DFT results

With DFT-r2SCAN, we obtain for monoclinic MgAgKS2 [No. 13] a r2SCAN gap without the coupling of 2.66 eV.
Calculations on Ca2TeI2 [R-3m] with DFT-r2SCAN yield a r2SCAN gap without the coupling of 2.97 eV.